DFT results

1. triclinic C22H24CuN6O10 (No. 2): r2SCAN+rVV10 electron mass (along b) 16 m_e
2. monoclinic Na2BeB2O5 (No. 15): DFT-r2SCAN electron mass (along [101]) 0.46 m_e, electron mass (at 24° from [10−1]) 0.58 m_e, electron mass (along b) 0.70 m_e
3. tetragonal Ag6MgS4 (No. 137): DFT-r2SCAN electron mass (in the ab plane) 0.28 m_e, electron mass (along c) 0.27 m_e
4. monoclinic GaSbTe3 (No. 11): r2SCAN+rVV10 electron mass (along b) 0.25 m_e, electron mass (at 7° from a) 0.73 m_e, electron mass (at 7° from the normal to the ab plane) 0.88 m_e
5. orthorhombic Cd2(C4O4)(OH)2 (No. 61): r2SCAN+rVV10 electron mass (along a) 0.45 m_e, electron mass (along c) 0.46 m_e, electron mass (along b) 0.88 m_e
6. Co3VSe4 (R3m): DFT-r2SCAN electron mass (in the ab plane) 4.3 m_e, electron mass (along c) 19 m_e
7. AmIF (P4/nmm): r2SCAN+rVV10 electron mass (in the ab plane) 0.88 m_e, electron mass (along c) 0.59 m_e
8. monoclinic C19H11NO2 (No. 7): r2SCAN+rVV10 electron mass (at 30° from the normal to the bc plane) 8.2 m_e, electron mass (at 19° from [10−1]) 16 m_e, electron mass (along b) 17 m_e
9. YAgOSe (P4/nmm): DFT-r2SCAN electron mass (in the ab plane) 0.26 m_e, electron mass (along c) 0.33 m_e
10. Ag2TeO4 (C2/c): DFT-r2SCAN electron mass (at 6° from a) 0.31 m_e, electron mass (at 6° from the normal to the ab plane) 0.37 m_e, electron mass (along b) 0.39 m_e
11. monoclinic ordered Rb1.5Li0.5CuCl4 (No. 12): r2SCAN+rVV10 electron mass (along b) 3.9 m_e, electron mass (at 3° from a) 4.8 m_e, electron mass (at 3° from the normal to the ab plane) 20 m_e
12. SrPuBr4 (R-3m): r2SCAN+rVV10 electron mass (in the ab plane) 0.47 m_e, electron mass (along c) 0.63 m_e
13. triclinic Tl2FeSnCl6 (No. 2): r2SCAN+U+rVV10 electron mass (at 14° from [101]) 1.7 m_e, electron mass (at 9° from the normal to the ac plane) 1.9 m_e, electron mass (at 11° from [10−1]) 2.2 m_e
14. orthorhombic Sr2CeZnS5 (No. 36): DFT-r2SCAN electron mass (along a) 13 m_e
15. triclinic Ra(AsF6)2 (No. 1): r2SCAN+rVV10 electron mass (at 19° from the normal to the ac plane) 0.87 m_e, electron mass (at 20° from a) 0.88 m_e, electron mass (at 11° from c) 0.94 m_e
16. orthorhombic ordered Na0.5Li1.5Si3 (No. 62): DFT-r2SCAN electron mass (along b) 0.61 m_e, electron mass (along c) 0.83 m_e, electron mass (along a) 1.8 m_e